hydroxylated wz-ZnO(0001) (5.6 μ-OH nm⁻²), surface Zn atom (bonded to 3 O, and to N of the adsorbate; 1.4 Å below the adsorbate-free surface's top heavy atom) beside intact adsorbed pyridine, coverage = 0.92/nm2 | r2SCAN on r2SCAN+rVV10 geometries (remark: the slab has an unscreened polarization field; a bond of the surface opens) | Bader charge of Zn (ground state) 1.27 e | Bader charge of Zn (with the core hole, counting its charge) 1.85 e